Computed values

HISS predicts that Mg on Hf's site near the interface of monoclinic HfO2(001) on amorphous SiO2 (1.2 Å into the monoclinic HfO2 from interface 2, at a site bonded to 7 O, Fermi level at the VBM of monoclinic HfO2, against hcp Mg and hcp Hf) (remark: one site in one model; a hybrid's energy for a metal is a doubtful reference; not checked against measurements) has a ΔE_f, charge state +2 of 3.85 eV, a ΔE_f, charge state +1 of 5.91 eV, a ΔE_f, charge state 0 of 7.70 eV, a ΔE_f, charge state -1 of 9.96 eV and a ΔE_f, charge state -2 of 12.31 eV. HSE06 predicts that a silicon monovacancy near the interface of SiO₂ with the (111) face of silicon (1.9 Å past interface 1 into silicon, position bonded to 4 Si, electron chemical potential at the Si VBM, atomic chemical potential from Si) (remark: one site in one model; the carrier is trapped on other atoms nearby; not checked against measurements) has a ΔE_f, charge state -2 of 5.36 eV. r²SCAN predicts that substitutional As on the Ga site near the interface of Al₂O₃ on In₀.₅Ga₀.₅As(110) (0.9 Å into the In0.5Ga0.5As from interface 2, the lower (110) face of In0.5Ga0.5As against Al2O3, at a site bonded to 3 As + 1 O, Fermi level at the VBM of In0.5Ga0.5As, against grey As and α-Ga) (remark: one site in one model; includes a wider rearrangement of the stack; not converged with the cell's size; not checked against measurements) has a ΔE_f, charge state -1 of 1.58 eV. HSE06 predicts that Cl at an interstitial site in amorphous In-Zn oxide (In:Zn = 2:1 at. ratio) (where the charge -1 state is a chloride ion with Cl bound to one Zn at 2.23 Å and one In at 2.79 Å, Fermi energy at the conduction band edge, relative to half a Cl₂ molecule) (remark: a learned potential made the glass; not checked against measurements; one site in one model) has a ΔE_f (charge -1) of -0.40 eV. HSE06 (relaxed in HSE06) gives F_O in amorphous In-Ga-Zn-O (In:Ga:Zn = 10:1:1) (O site originally coordinated by Ga (1.83 Å), Zn (1.94 Å) and In (2.13 Å), E_F at the CBM, referenced to ½F₂ and ½O₂) (remark: a learned potential made the glass; not checked against measurements; one site in one model; may include the glass's own relaxation; includes a lasting rearrangement of the glass; the glass itself moved as HSE06 relaxed it) a ΔE_f (charge +1) of -1.72 eV. RPBE//rev-vdW-DF2 predicts that the HCO adsorbate on Mo(110) precovered with acetylacetonate (acac) at an areal density of 2.3 nm⁻² (1.75 nm² cell, acac: acetylacetonate) (remark: the same calculation in rev-vdW-DF2 missed its lab check on clean surfaces; the layer rearranges into a higher form than its reference, and a lower one may exist; the layer has a lower arrangement that the search missed) has a formation energy taking CH₄(g), H₂O(g) and H₂(g) as reference states of 1.52 eV. r²SCAN+rVV10//rev-vdW-DF2 gives AlH(CH3) adsorbed on Al-terminated RuAl(100) precovered with 2.5 Me-amd per nm² (1.61 nm² cell, Me-amd: N,N'-dimethylacetamidinate) (remark: the same calculation in rev-vdW-DF2 missed its lab check on clean surfaces) an E_form (ref. Al(s), CH₄(g)) of -0.01 eV. optB88-vdW//rev-vdW-DF2 gives cyclo[CCCHCHCH] adsorbed on Al/Cu-terminated η2-CuAl(001) (axes b < c < a) (remark: the same calculation in rev-vdW-DF2 missed its lab check) a formation energy relative to CH₄(g) and H₂(g) of 5.54 eV. HISS predicts that interstitial oxygen near the interfaces of a HfO₂/SiO₂ bilayer dielectric on Si(110) (0.7 Å into the amorphous SiO2 from interface 1, the upper (110) face of Si against SiO2, bonded to 2 Si at charge 0, bonded to 2 Si at charge -2, Fermi level at the VBM of Si, against O2 molecules) (remark: one site in one model; its rebonding leaves an atom further out short of a bond; its depth differs with its charge; not checked against measurements) has a ΔE_f, charge state -1 of 0.35 eV and a ΔE_f, charge state -2 of 1.73 eV. HISS predicts that an N vacancy near the interface of Si₃N₄ on polar GaN surfaces (3.7 Å deep in a-Si₃N₄ on N-face GaN (0001̄), interface 2, 3 Si neighbours, Fermi level at the GaN valence-band maximum, chemical potential from the N₂ molecule) (remark: one site in one model; includes a wider rearrangement of the stack; not converged with the cell's size; not checked against measurements) has a ΔE_f, charge state +3 of -3.15 eV, a ΔE_f, charge state +2 of -1.78 eV and a ΔE_f, charge state -1 of 3.45 eV. HISS predicts that substitutional N on the O site near the interface of Al₂O₃ on Al₀.₂₅Ga₀.₇₅N(0001) (1.0 Å into the amorphous Al2O3 from interface 1, the Ga face, (0001), of Al0.25Ga0.75N against Al2O3, at a site bonded to 2 Al + 1 Ga, Fermi level at the VBM of Al0.25Ga0.75N, against N2 molecules and O2 molecules) (remark: one site in one model; includes a wider rearrangement of the stack; not converged with the cell's size; not checked against measurements) has a ΔE_f, charge state +4 of -0.25 eV and a ΔE_f, charge state +2 of 1.59 eV. HSE06 (relaxed in HSE06) predicts that O_i defect in amorphous In-Ga-Zn oxide, cation ratio In:Ga:Zn = 1:2:1 (at a site where it rests at charge 0 as a peroxide ion, with O bonded to Ga at 1.91 Å, Zn at 1.94 Å, and O bonded to Ga at 1.87 Å, Fermi level at the conduction band minimum, against ½O2) (remark: a learned potential made the glass; not checked against measurements, and a related check on crystals missed; one site in one model; includes a lasting rearrangement of the glass) has a ΔE_f (charge -2) of -1.49 eV. r²SCAN+rVV10//rev-vdW-DF2 gives the SiCl₂F adsorbate on the Co/Si-terminated CoSi₂(110) facet (remark: the same calculation in rev-vdW-DF2 missed its lab check) a ΔE_form (ref. HF(g), SiH₄(g), HCl(g), H₂(g)) of -4.12 eV. r²SCAN predicts that a near-interface Ga vacancy, HfO₂ on (110) GaAs (3.3 Å into the GaAs from interface 2, the lower (110) face of GaAs against HfO2, at a site bonded to 4 As, Fermi level at the VBM of GaAs, against α-Ga) (remark: one site in one model; includes a wider rearrangement of the stack; not converged with the cell's size; not checked against measurements) has a ΔE_f, charge state +2 of 3.50 eV. HSE06 gives O-vacancy defect near the interface of an amorphous ZrO₂ film on amorphous SiO₂ (depth 2.0 Å in a-ZrO₂ from interface 2, site with 3 Zr bonds, Fermi level at the a-ZrO₂ valence-band maximum, referenced to O₂ molecules) (remark: one site in one model; not checked against measurements) a ΔE_f, charge state 0 of 5.74 eV. rev-vdW-DF2 gives CH₂CH₂I on Cp-precovered Rh(111) (1.9 Cp/nm²) (supercell area of 1.57 nm²) (remark: this method missed its lab check on clean surfaces; an adsorbed state may be short-lived) a formation energy taking CH₄(g), HI(g) and H₂(g) as reference states of 0.73 eV. rev-vdW-DF2 gives CH adsorbed on Ir(111) precovered with 3.9 N per nm² (1.03 nm² cell) (remark: this method missed its lab check on clean surfaces) a formation energy relative to CH₄(g) and H₂(g) of 0.85 eV and a weakening of adsorption relative to the clean surface (positive if weaker) of 0.44 eV. RPBE//rev-vdW-DF2 predicts that a single N atom bound to the Al/Co-terminated CoAl(110) slab already bearing 3.3 I adatoms per nm² (supercell area of 0.91 nm²) (remark: the same calculation in rev-vdW-DF2 missed its lab check on clean surfaces) has a formation energy relative to NH₃(g) and H₂(g) of 0.74 eV and a weakening of adsorption relative to the clean surface (positive if weaker) of 0.13 eV. HISS gives the H interstitial near the SiO₂/4H-SiC(11̄00) interface (1.8 Å deep in a-SiO₂ from interface 2, 1 O bonded in charge state +1, 1 O bonded in charge state -1, E_F = VBM of 4H-SiC, H₂-molecule chemical potential) (remark: one site in one model; involves a charge that breaks a bond of the interface's own; the H stays a proton, with its electrons on the stack's own atoms; not checked against measurements) a ΔE_f, charge state 0 of -0.16 eV and a ΔE_f, charge state -1 of 1.82 eV. optB88-vdW//rev-vdW-DF2 predicts that atomic Si adsorbed on Ni-terminated δ-Ni2Si(100) (axes b < a < c) precovered with 15.3 Si per nm² (1.05 nm² cell) (remark: the same calculation in rev-vdW-DF2 missed its lab check on clean surfaces) has a formation energy relative to SiH₄(g) and H₂(g) of 0.25 eV. HSE06 gives interstitial O near the interface of amorphous HfO2 on amorphous Al2O3 (0.1 Å into the amorphous Al2O3 from interface 2, bonded to 1 Al + 2 Hf + 1 O at charge 0, bonded to 1 Al + 2 Hf at charge -2, Fermi level at the VBM of amorphous HfO2, against O2 molecules) (remark: one site in one model; not checked against measurements) a ΔE_f, charge state -2 of 4.29 eV. RPBE//rev-vdW-DF2 gives H* on Si-terminated Mo₃Si(110) with F preadsorbed at a coverage of 8.9 nm⁻² (supercell area of 1.35 nm²) (remark: the same calculation in rev-vdW-DF2 missed its lab check on clean surfaces; the surface itself rearranges) an E_form (ref. H₂(g)) of -0.13 eV and a weakening of adsorption relative to the clean surface (positive if weaker) of -0.20 eV. RPBE//rev-vdW-DF2 predicts that CHCHCCH* on Pt(111) (remark: the same calculation in rev-vdW-DF2 missed its lab check) has a formation energy relative to CH₄(g) and H₂(g) of 5.83 eV. HSE06 gives a-Ga₂O₃ + 1 H2O (incorporated molecularly or as 2 OH) (average over sites bordering voids, Fermi level at the conduction band minimum, vs water vapour) (remark: a learned potential made the glass; not checked against measurements, and a related check on crystals missed; without dispersion) an energy of formation, q = 0, as two hydroxyl groups of -0.76 eV and an E_f for the molecularly incorporated configuration, charge 0 of -0.34 eV. r²SCAN predicts that a neutral Si-site vacancy in NiSi₂ in Fm3̄m (remark: not checked against measurements) has an E_form vs. elemental bulk Si of 0.17 eV. optB88-vdW//rev-vdW-DF2 predicts that CH₂ on the Si-terminated RhSi(011) surface (MnP type, axes b < a < c) with a precoverage of 12.6 Si per nm² (supercell area of 1.58 nm²) (remark: the same calculation in rev-vdW-DF2 missed its lab check on clean surfaces; the search may have missed a lower arrangement of the layer) has a formation energy relative to CH₄(g) and H₂(g) of 0.15 eV and a weakening of adsorption relative to the clean surface (positive if weaker) of -0.76 eV. HSE06 (relaxed in HSE06) predicts that interstitial O in amorphous InGaZnO4 of low density (5.53 g/cm³) (at a site where it rests at charge 0 as a peroxide ion, with O bonded to Ga at 1.86 Å, and O bonded to Zn at 2.12 Å, Zn at 2.14 Å, In at 2.22 Å, Fermi level at the conduction band minimum, against ½O2) (remark: a learned potential made the glass; not checked against measurements, and a related check on crystals missed; one site in one model; the glass itself moved as HSE06 relaxed it) has a ΔE_f (charge -1) of -0.10 eV. HSE06 gives Zn_Si defect near the interface between amorphous SiO₂ and the amorphous InGaZnO₄ beneath it (0.8 Å into the amorphous SiO2 from interface 2, at a site bonded to 4 O, Fermi level at the VBM of amorphous InGaZnO4, against hcp Zn and Si) (remark: one site in one model; includes a wider rearrangement of the stack; not converged with the cell's size; a hybrid's energy for a metal is a doubtful reference; not checked against measurements) a ΔE_f, charge state 0 of 7.11 eV, a ΔE_f, charge state -1 of 8.95 eV and a ΔE_f, charge state -2 of 10.60 eV. r²SCAN gives V_Si near the interface of HfO₂-capped SiO₂ on Si₀.₅Ge₀.₅(001) strained to Si (7.4 Å into the Si0.5Ge0.5 from interface 1, the upper (001) face of Si0.5Ge0.5 against SiO2, at a site bonded to 4 Si, Fermi level at the VBM of Si0.5Ge0.5, against Si) (remark: one site in one model; the defect moves or rebonds away from this site; its rebonding leaves an atom further out short of a bond; not converged with the cell's size; not checked against measurements) a ΔE_f, charge state +1 of 2.76 eV. r²SCAN+rVV10//rev-vdW-DF2 gives cyclo[C(CH3)(Si)CHCHCHCH] adsorbed on Si-terminated HfSi(210) (axes b < c < a) (remark: the same calculation in rev-vdW-DF2 missed its lab check; some starts fell apart, so it may be short-lived) a formation energy taking CH₄(g), SiH₄(g) and H₂(g) as reference states of 6.64 eV. r²SCAN+rVV10//rev-vdW-DF2 gives NH₂ on Ru(0001) with 5.9 preadsorbed CH₃ per nm² (supercell area of 1.02 nm²) (remark: the same calculation in rev-vdW-DF2 missed its lab check on clean surfaces) a formation energy relative to NH₃(g) and H₂(g) of -0.47 eV and a weakening of adsorption relative to the clean surface (positive if weaker) of 0.34 eV. rev-vdW-DF2 predicts that AlH(CH₃) adsorption on Al-terminated θ-phase CuAl₂(001) bearing 2.2 preadsorbed 1-dimethylamino-2-propoxide ligands per nm² (1.83 nm² cell, dmap: 1-dimethylamino-2-propoxide) (remark: this method missed its lab check on clean surfaces; the surface itself rearranges) has an E_form (ref. Al(s), CH₄(g)) of -0.03 eV.